* bare TiN(100), reaction Y(MeCp)3 → Y(MeCp)2* + MeCp* (Y(MeCp)3 = tris(methylcyclopentadienyl)yttrium) at a full inhibitor layer of butanethiol (bound by BuSH → C4H9S* + ½ H2; 5.6 per nm²), less one molecule per cell,, 1.78 nm² cell, gas at 10 Pa: transition-state theory on r2SCAN+rVV10 (remark: not checked against measurements; a surface atom is drawn up, over an unknown barrier; from a constrained structure, not a true saddle; its electronic state is in doubt; the reference layer relaxed to a lower form; with estimated vibrations) log10 of the prefactor of the reaction from the adsorbed state in s⁻¹ (250 °C) 12.0, log10 of the rate constant of the reaction from the adsorbed state in s⁻¹ (250 °C) -61.9
* amorphous SiO2 surface with an OH density of 4.1 nm⁻², reaction O-H* + NiCp2 → O-Ni(C5H5)* + CpH (NiCp2 = bis(cyclopentadienyl)nickel), 1.45 nm² cell, gas at 10 Pa: transition-state theory on HSE06-D3(BJ)//r2SCAN+rVV10 (remark: not checked against measurements; one patch of a glass that a learned potential made; the reference surface relaxed to a lower form; the slab has a lower form) Arrhenius activation energy of desorption of the gaseous product (250 °C) 0.60 eV, log10 of the rate constant of desorption of the gaseous product in s⁻¹ (250 °C) 10.8
* a-Si3N4 slab terminated by NH2 (4.3 nm⁻²) and NH (4.3 nm⁻²), reaction [C5H7O2]* + Ru(C6H6)(chd) → [C5H7O2]Ru(C6H6)* + chd (Ru(C6H6)(chd) = (benzene)(1,3-cyclohexadiene)ruthenium) at a full inhibitor layer of acetylacetone (enol) (bound by Hacac + NH2* → C5H7O2* + NH3; 3.4 per nm²), 1.16 nm² cell, gas at 10 Pa: transition-state theory on rev-vdW-DF2//r2SCAN+rVV10 (remark: not checked against measurements; from a constrained structure, not a true saddle; its edge-sharing tetrahedra may be unusually reactive; one patch of a glass that a learned potential made; the products lie above the transition state; the slab has a lower form; with estimated vibrations) log10 of the reaction probability per collision (250 °C) -26.9
* amorphous Al2O3 (7.2 OH per nm²) that has undergone O-H* + MoOF4 → O-MoOF3* + HF, H2 adsorbed, 1.11 nm² cell, gas at 10 Pa: transition-state theory on rev-vdW-DF2//r2SCAN+rVV10 (remark: not checked against measurements; one patch of a glass that a learned potential made; the slab has a lower form) log10 of the equilibrium fractional coverage by the intact molecule, ignoring reactions (250 °C) -8.1
* clean copper (111) surface, bis(ethylcyclopentadienyl)ruthenium adsorbed on a full inhibitor layer of 1-hexene (bound by BuCHCH2 → C6H11* + ½ H2; 2.7 per nm²), less one molecule per cell,, 1.48 nm² cell: optB88-vdW//r2SCAN+rVV10 (remark: not checked against measurements; the inhibitors move aside, over an unknown barrier) molecular adsorption energy (negative if bound) -1.41 eV
* clean tungsten (110) surface, reaction WF6 → WF5* + F* at a full inhibitor layer of acetylacetone (enol) (bound by Hacac → C5H7O2* + ½ H2; 2.7 per nm²), 1.48 nm² cell: r2SCAN+rVV10 (remark: not checked against measurements; the inhibitors move aside, over an unknown barrier) reaction energy (from the separated reactants to the adsorbed products) 0.18 eV
* amorphous HfO2 surface with an OH density of 6.7 nm⁻², tetrakis(dimethylamido)hafnium adsorbed on a full inhibitor layer of (dimethylamino)dimethyl(3,3,3-trifluoropropyl)silane (bound by SiMe2(C2H4CF3)(NMe2) + H* → SiC5H10F3* + C2H7N; 1.7 per nm²), less one molecule per cell,, 1.19 nm² cell: ωB97M-V//r2SCAN+rVV10 (remark: not checked against measurements; one patch of a glass that a learned potential made) molecular adsorption energy (negative if bound) -1.41 eV
* amorphous WO3 with 4.1 OH per nm² (a model of tungsten's native oxide), reaction O-H* + MoO2Cl2 → O-MoO2Cl* + HCl at a full inhibitor layer of trimethoxy(propyl)silane (bound by Si(nPr)(OMe)3 + H* → SiC5H13O2* + CH4O; 2.0 per nm²), 1.46 nm² cell, gas at 10 Pa: transition-state theory on r2SCAN+rVV10 (remark: not checked against measurements; a product has no bond to the surface, and might desorb; a surface atom is drawn up, over an unknown barrier; from a constrained structure, not a true saddle; one patch of a glass that a learned potential made; the separated products may be too high; with estimated vibrations) log10 of the net rate per site in s⁻¹, ignoring competing reactions (250 °C) -4.9, log10 of the net rate per site in s⁻¹, ignoring competing reactions (400 °C) -4.0, log10 of the net rate per site in s⁻¹, ignoring competing reactions (550 °C) -3.4